DFT results

We ran r2SCAN-L on Sc2MgO4 in R3m and found that its formation energy per atom is -3.4 eV/atom.
When Au3VSe4 in P-43m is calculated with SCAN, the formation energy per atom is -0.3 eV/atom.
We ran HSE06 hybrid DFT on RuIr2Cu in P4/mmm and found that its formation energy per atom is 0.1 eV/atom.
When InAl4NAs4 in R3m is calculated with PET-MAD-S 1.6 (machine-learned potential), the formation energy per atom is -0.5 eV/atom.
We ran PBEsol+D3(BJ) on CaO4Br2 in Ccce (remark: doubtful: it relaxed to a cell whose proportions differ from the given one's by over 8%) and found that its formation energy per atom is -1.2 eV/atom.
We ran r2SCAN meta-GGA on GaAlIn3BAs6 in Cm and found that its formation energy per atom is -0.3 eV/atom.
We ran r2SCAN meta-GGA on MoRh6Si in P4/mmm and found that its formation energy per atom is -0.3 eV/atom.
When Sr2PdGa3 in Pmm2 is calculated with GGA-PBEsol (remark: doubtful: it relaxed to a cell whose proportions differ from the given one's by over 8%), the formation energy per atom is -0.6 eV/atom.
We ran PET-OMAD-S (machine-learned potential) on kesterite Ag2ZnSiSe4 and found that its formation energy per atom is -0.4 eV/atom.
When KAg2PSe4 in I-42m is calculated with r2SCAN meta-GGA, the formation energy per atom is -0.5 eV/atom.
We ran MACE-MPA-0 (machine-learned potential) on HgAu5Cu2 in I4/mmm and found that its formation energy per atom is 0.0 eV/atom.
When Cs3Tl2InO6 in C2/m is calculated with r2SCAN+D3(BJ)-ATM, the formation energy per atom is -1.3 eV/atom.
We ran WC on CrAu5 in Pmmm (remark: doubtful: it includes the strain energy of another functional's geometry) and found that its formation energy per atom is 0.0 eV/atom.
We ran r2SCAN meta-GGA on LiHfIrSn in F-43m and found that its formation energy per atom is -0.8 eV/atom.
We ran r2SCAN+SOC on HfZr2 in I4/mmm and found that its formation energy per atom is 0.1 eV/atom.
When Cu4Zn2Si2Se5S3 in P1 is calculated with TM (remark: doubtful: it includes the strain energy of another functional's geometry), the formation energy per atom is -0.4 eV/atom.
We ran r2SCAN meta-GGA on NaCl2 in I4/mmm and found that its formation energy per atom is -1.4 eV/atom.
We ran r2SCAN meta-GGA on La2VNiO6 in R-3 (remark: not the ground state) and found that its formation energy per atom is -3.0 eV/atom.
When Ni2Al3 in P6_3/mmc is calculated with GGA-PBEsol, the formation energy per atom is -0.3 eV/atom. In experiments on Ni2Al3 (hexagonal, P-3m1), the formation enthalpy is -282.4 kJ/mol (298 K).
When SrSnF6 in Fm-3m is calculated with SevenNet-0 (machine-learned potential), the formation energy per atom is -3.0 eV/atom.
We ran DFT-LDA on Rh4Sn3Pb5 in P-43m and found that its formation energy per atom is -0.2 eV/atom.
When MgCd2InPd6Si2 in R3m is calculated with PET-OMat-S (machine-learned potential), the formation energy per atom is -0.5 eV/atom.
We ran r2SCAN meta-GGA on CaHg2Zn2S5 in R3m and found that its formation energy per atom is -0.9 eV/atom.
When Au3Si in Pmmm is calculated with HSE06 hybrid DFT (remark: doubtful: it includes the strain energy of another functional's geometry), the formation energy per atom is 0.2 eV/atom.